Formula; Space group; Case; Method; Remark; Result; experiment
RbScGeCl₆; P312, #149; -; r2SCAN meta-GGA; -; "⟨ε∞⟩ 3.039; n_avg (long-wavelength limit, mean over directions) 1.743; birefringence (ne − no) -0.228"; -
K₂Na₂SeTe; P4mm, #99; -; PET-OMat-S (machine-learned potential); -; incompressibility 18 GPa; -
ordered IrIn₀.₅Ga₀.₅; P4/mmm, #123; -; r2SCAN meta-GGA; -; "mean density of states in a window of roughly ±0.2 eV centred on EF 0.294 states/eV per atom; average Fermi velocity 8.390 10⁵ m/s"; -
Au2CdI4; I-42m; -; LDA+SOC; without LO-TO splitting; maximum zone-center phonon frequency (no LO-TO splitting) 150 1/cm; -
Ti₃Pt₂NiGa₃; P6̄2m, #189; -; HSE06 hybrid DFT; -; mean density of states in a window of roughly ±0.2 eV centred on EF 0.396 states/eV per atom; -
PdMn₇; Fm3̄m, #225; (001) in-plane biaxial strain of -2%; GGA-PBEsol; doubtful; "mean density of states in a window of roughly ±0.2 eV centred on EF 1.160 states/eV per atom; spin polarisation in the vicinity of the Fermi level -0.42 %; largest single-site spin moment (m_max) 1.837 μ_B; E_strained − E_unstrained -23.25 meV/atom; mean in-plane stress (negative in compression) -10.19 GPa"; -
AuC₂N₃; Cmcm, #63; (001) in-plane biaxial strain of -2.4%; r2SCAN+D3(BJ); without LO-TO splitting; maximum zone-center phonon frequency (no LO-TO splitting) 2440 1/cm; -
NaO₃At; R3c, #161; -; GGA-PBEsol; -; incompressibility 56 GPa; -
Mo₃In; Pm3̄n, #223; -; r2SCAN meta-GGA; -; ΔEf 0.1 eV atom⁻¹; -
Al₃B₃P₄As₂; P3m1, #156; -; PET-OMAD-S (machine-learned potential); -; cell volume per atom 16 Å³ per atom; -
Sn₄SSe₂Te; P4/mmm, #123; -; GGA-PBEsol; -; cell volume per atom 27 Å³ per atom; -
Y₃Zn₂Al; P4/mmm, #123; -; HSE06 hybrid DFT; -; cell volume per atom 23 Å³ per atom; -
CsZn₂; Imma, #74; -; r2SCAN meta-GGA; -; calculated E_gap 0.0 eV; -
Ag₂ZnSnTe₄; I4̄2m, #121; -; GGA-PBEsol; without LO-TO splitting; maximum zone-center phonon frequency (no LO-TO splitting) 186 1/cm; -
CaLaSe2; P4/mmm; -; MACE-MPA-0 (machine-learned potential); -; lowest zone-centre optic mode frequency (negative when imaginary) 75.07 1/cm; -
palladium(II) selenide; P4₂/mmc, #131; pressurized to 6 GPa; r2SCAN meta-GGA; -; "basal-plane resistivity scaling figure of merit (ρ0λ) 96.22 10⁻¹⁶ Ω m²; ρλ along the c-axis 47.89 10⁻¹⁶ Ω m²"; -
half-Heusler titanium cobalt antimonide; -; (001) in-plane biaxial strain of +2.4%; DFT-LDA; -; "E_strained − E_unstrained 17.22 meV/atom; mean in-plane stress (negative in compression) 7.422 GPa"; -
InAl₃As₂Sb₂; R3m, #160; -; GGA-PBEsol; -; ΔEf -0.2 eV atom⁻¹; -
Ac2SH4; R-3m; -; PET-OMat-S+D3(BJ) (machine-learned potential); -; "arithmetic mean of the Voigt and Reuss shear moduli 41.30 GPa; Hill-averaged Young's modulus 104.0 GPa; second-order elastic constant C11 145.4 GPa; second-order elastic constant C12 46.61 GPa; second-order elastic constant C13 36.85 GPa; second-order elastic constant C33 119.3 GPa"; -
Pb₅Si₃; Cm, #8; fixed Sn₅Si₃ cell; r2SCAN meta-GGA; without LO-TO splitting; maximum zone-center phonon frequency (no LO-TO splitting) 346 1/cm; -
Ag2CuAl; P4mm; -; GGA-PBEsol; -; electrical resistivity at 300 K 6 μΩ-cm; -
ScPtCo₂; P4/mmm, #123; pressurized to 10 GPa; r2SCAN meta-GGA; -; cell volume per atom 13 Å³ per atom; -
Ba₃SiSe₄O; R3m, #160; -; GGA-PBEsol; -; "arithmetic mean of the Voigt and Reuss shear moduli 14.05 GPa; Hill-averaged Young's modulus 37.46 GPa; second-order elastic constant C11 74.22 GPa; second-order elastic constant C12 46.41 GPa; second-order elastic constant C13 23.24 GPa; second-order elastic constant C33 37.79 GPa"; -
V₂O; P3̄m1, #164; -; r2SCAN meta-GGA; -; lowest zone-centre optic mode frequency (negative when imaginary) 79.99 1/cm; -
PdAu₄Sn; C2/m, #12; -; GGA-PBEsol; -; mean density of states in a window of roughly ±0.2 eV centred on EF 0.351 states/eV per atom; -
TiIr; Cmmm, #65; (001) in-plane biaxial strain of +1.5%, no out-of-plane cell relaxation; MS2; -; calculated E_gap 0.0 eV; unstrained TiIr (phase not stated): band gap 0 eV (a metal, no gap)
LaYO₄; P1, #1; (010) in-plane biaxial strain of +1.5%; PET-OMAD-S+D3(BJ) (machine-learned potential); -; cell volume per atom 14 Å³ per atom; -
Al₃NP₂; Imm2, #44; -; B1WC; -; calculated minimum direct energy gap 1.152 eV; -
Au₆Ag; P4/mmm, #123; -; r2SCAN meta-GGA; -; "lattice parameter a 4.018 Å; unit-cell edge length c 8.159 Å; density ρ 16.26 g cm⁻³; avg. NN distance rNN 2.804 Å"; -
CsCl-type MnZn; -; fixed MnAl cell; DFT-LDA; -; "mean density of states in a window of roughly ±0.2 eV centred on EF 0.643 states/eV per atom; average Fermi velocity 2.680 10⁵ m/s; spin polarisation in the vicinity of the Fermi level -62.75 %; largest single-site spin moment (m_max) 2.631 μ_B"; unstrained Mn0.50Zn0.50 (alloy, β1, CsCl type, Pm-3m): ordered moment 3.4 μB (for Mn, canted, total Mn moment, neutron diffraction)
Ti₂NAs; R3m, #160; -; HSE06 hybrid DFT; -; calculated E_gap 0.0 eV; -
SrInAlTeSe₃; Aem2, #39; -; GGA-PBEsol; -; "polycrystalline transverse sound velocity 1.831 km s⁻¹; Debye temperature ΘD from the average sound velocity 196.6 K"; -